Simulation summary

Calculations on tetragonal La2Zn4GaAl3 (space group P-4m2) with r2SCAN yield a cell length a of 4.313 Å and a cell length c of 10.66 Å. Calculations on the Al_Pt defect (site 2 of 2) in monoclinic HfPt3S8 (space group C2/m) (1 out of 9) with r2SCAN+D3(BJ) yield a cell length a of 11.08 Å, a lattice parameter b of 7.008 Å, a cell length c of 8.184 Å, an average nearest-neighbor distance at the 6-coordinate dopant site of 2.410 Å and a ΔV_atom/V_atom of -1.962 %. Calculations on Ag substituting for Hg (next to 4 S) in Hg3Zn5S3Se5 (space group P3m1) (1 in 9) with r2SCAN yield a cell length a of 4.036 Å, a cell length c of 26.91 Å, an average nearest-neighbor distance at the 4-coordinate dopant site of 2.503 Å and a ΔV_atom/V_atom of -0.647 %. With r2SCAN, we obtain for orthorhombic ordered Zr0.4Ti0.6N (space group Immm) a cell length a of 3.104 Å, a lattice parameter b of 4.407 Å and a cell length c of 15.51 Å. With r2SCAN, we obtain for Pb substituting for Tl in TlGaO2 (space group Ima2) (1 in 8) a cell length a of 5.775 Å, a lattice parameter b of 8.078 Å, a cell length c of 5.370 Å, an average nearest-neighbor distance at the 3-coordinate dopant site of 2.446 Å and a ΔV_atom/V_atom of -0.263 %. Calculations on a (010)-oriented slab of Mg5Rh6Bi (roughly 13 Å in thickness, corresponding to a {110} face of the cubic parent) with PBEsol yield a cell length a of 4.419 Å, a lattice parameter b of 6.235 Å, an average nearest-neighbor distance of 2.662 Å and a thickness between the outermost atoms of 11.41 Å. With HSE06, we obtain for the Ni_Ca defect in K2NiF4-type C2S (25% Ni-doped) a cell length a of 3.545 Å, a cell length c of 11.54 Å, an average nearest-neighbor distance at the 9-coordinate dopant site of 2.484 Å and a ΔV_atom/V_atom of -1.988 %. Calculations on Fe6Ge2P (space group P-62m) with PBEsol yield a cell length a of 6.299 Å and a cell length c of 3.031 Å. Calculations on tetragonal BaNb5O8 (space group P4/m) with r2SCAN yield a cell length a of 6.625 Å and a cell length c of 4.118 Å. Calculations on the Ni_Fe defect in tetragonal FeAuZn (space group P4/nmm) (1 out of 8) with r2SCAN yield a cell length a of 3.031 Å, a cell length c of 9.338 Å, an average nearest-neighbor distance at the 9-coordinate dopant site of 2.516 Å and a ΔV_atom/V_atom of -0.845 %. Calculations on the F_O defect in tetragonal CaCuO2 (space group P4/mmm) (1 out of 16) with r2SCAN yield a cell length a of 3.856 Å, a cell length c of 3.156 Å, an average nearest-neighbor distance at the 2-coordinate dopant site of 2.012 Å and a ΔV_atom/V_atom of 0.911 %. With r2SCAN, we obtain for BeZn5S3Se3 (space group Cm) a cell length a of 16.78 Å, a lattice parameter b of 3.845 Å and a cell length c of 7.701 Å.